Computed values

crystal; case; theory; remark; initial-state chemical shift of the O 1s binding energy from its mean in the defect-free film [eV]; initial-state contribution to the O 1s binding energy shift, referenced to the same atom with no defect present [eV]
amorphous InGaZnO4 (cooled at 270 K/ps); "O atom (bonded to 1 In and 3 Zn; 2.80 Å from the defect) at an O vacancy holding two H (charge 0; as two H on metals; the missing O was bonded to 2 In and 2 Zn; nearest metals Zn at 1.8 Å, Zn at 2.0 Å, In at 2.2 Å, Ga at 3.4 Å and Ga at 3.5 Å)"; DFT-r2SCAN; "not checked against measurements; a learned potential made the glass; includes a lasting rearrangement of the glass; with the core hole its sign may differ"; 0.29; 0.16